First-principles data

When the (11-20) surface of Al2PAs in R3m (slab thickness = 9.9 Å) is calculated with DFT-PBEsol, the IP is 5.50 eV.
We ran HSE06@PBE on the (11-20) surface of MgZnTe2 in P3m1 (slab thickness = 6.7 Å) and found that its electron affinity χ is 3.05 eV.
We ran revPBE on alpha-WSi2 and found that its D(E) averaged from about 0.4 eV below to about 0.4 eV above EF is 0.125 states/eV per atom.
We ran vdW-DF on BaSnF4 in P4/nmm and found that its calculated largest eigenvalue gap in the neighborhood of the Fermi level is 3.757 eV and its calculated energy separation between the highest filled and lowest empty states is 3.757 eV.
When a neutral Cd-site vacancy (next to 4 S) in HgCd3S3Se in P3m1 (32-atom simulation cell, with respect to the elemental phases) is calculated with MACE-MPA-0+D3(BJ) (machine-learned potential), the formation energy E_f is 2.83 eV.
When HfTiO4 in P2/c is calculated with DFT-PBEsol, the lattice parameter a is 5.462 Å, the unit-cell parameter b is 5.475 Å, the lattice parameter c is 5.738 Å, the volumetric mass density is 6.370 g/cm^3, the average nearest-neighbor distance ⟨dNN⟩ is 1.944 Å and the conventional unit cell angle β is 118.1 degrees. In the lab, HfTiO4 (Pbcn) shows a density of 7.21 g/cm³.
When the (001) surface of CoPt in C2/m (slab thickness = 8.8 Å) is calculated with DFT-PBEsol, the average nearest-neighbor distance ⟨dNN⟩ is 2.530 Å, the height difference between the highest and lowest nuclei in the film is 7.354 Å and the shortest interatomic distance d_min is 2.515 Å.
When the (010) surface of Fe2GeSi in Pmn2_1 (slab thickness = 11.0 Å) is calculated with DFT-PBEsol, the calculated E_gap is 0.00 eV.
We ran MACE-MPA-0+D3(BJ) (machine-learned potential) on MoSSe in Cm and found that its ΔEf is -0.84 eV atom⁻¹.
We ran DFT-PBEsol on Te incorporated on the Se sublattice in Pb4SeS3 in Pm-3m (substitution level 1/4) and found that its lattice parameter a is 5.984 Å, its doped-site bond distance d_avg, averaged over the 6 nearest neighbours is 3.063 Å and its ΔV_atom/V_atom is 1.350 %.
We ran DFT-r2SCAN on an ultrathin sheet of Ga8Se5Te2S and found that its IP is 5.90 eV.
We ran RPBE on a neutral P vacancy (next to 1 Al, 1 Ga and 2 In) in InGaAlP3 in Cm (36-atom cell) (remark: doubtful) and found that its total magnetic moment per cell is 0.444 μ_B and its maximum site-projected spin moment is 0.063 μ_B.
When In5P2AsSb2 in R3m is calculated with MACE-MPA-0+D3(BJ) (machine-learned potential), the B0 is 53 GPa.
When the (101) surface of ZnGa2S4 in I-42m (slab thickness = 18.6 Å) is calculated with DFT-PBEsol, the electron affinity χ is 4.41 eV.
When a neutral Mn-on-P antisite in MnP in Pnma (supercell of 32 atoms, under phosphorus-rich conditions) is calculated with DFT-PBEsol (remark: doubtful), the formation energy E_f is 4.29 eV.
When Ge incorporated on the Ga sublattice in GaAl2 in P-3m1 (substitution level 1/9) is calculated with rSCAN (remark: doubtful), the D(E) averaged from about 0.4 eV below to about 0.4 eV above EF is 0.282 states/eV per atom.